1. a-InGaO (In:Ga = 2:1), In atom (bonded to 5 O; to 6 O without the defect; 2.63 Å from the defect) at an O vacancy (charge +2; the missing O was bonded to 2 In and 2 Ga; nearest metals Ga at 2.2 Å, In at 2.6 Å, In at 2.7 Å, Ga at 2.7 Å and Ga at 3.4 Å): LAK on r²SCAN geometries (remark: such values missed their lab check, which had only other elements; a learned potential made the glass) ¹¹⁵In quadrupole coupling C_Q (eQV_zz/h) 207 MHz
2. low-density a-InGaZnO₄ (ρ = 5.24 g/cm³), Ga atom (bonded to 4 O; 3.67 Å from the defect) at an O vacancy holding one H (charge -1; as H on metal; the missing O was bonded to 1 Ga and 2 Zn; nearest metals Zn at 1.3 Å, Zn at 1.6 Å, Ga at 1.7 Å, In at 3.1 Å and Zn at 3.5 Å): r²SCAN (remark: not checked against measurements; a learned potential made the glass; metals trap two of the electrons, and in HSE06 such forms are almost never as stable as charge +1; without the cell's charged background, about 0.2 eV higher per unit of positive charge; with the core hole its sign may differ) initial-state chemical shift of the Ga 1s binding energy from its mean in the defect-free film -0.16 eV, Ga 1s binding energy shift in the initial-state approximation, relative to the same atom without the defect 0.07 eV